Simulation summary

The recoil ejection of SiF from the surface of restructured form of amorphous SiO2 with F (outward momentum normal to the surface imparted to the entire SiF moiety, attached via 3 Si–O bonds with its Si lying 1.22 Å beneath the topmost atom, 1.45 nm² simulation cell, 0 K) was studied in r2SCAN molecular dynamics (remark: not checked against measurements; a learned potential made the glass), where its kinetic energy left in the outward centre-of-mass motion of SiFO once free of the surface, estimated for a recoil of 23.14 eV equals 0.83 eV.